With PBEsol, we obtain for defect chalcopyrite ZnAl₂Se₄ a mean electron effective mass of 0.19 electron masses.
With PBEsol, we obtain for Ba2SrHf2TiO9 [Cmmm] a mean electron effective mass of 0.73 electron masses.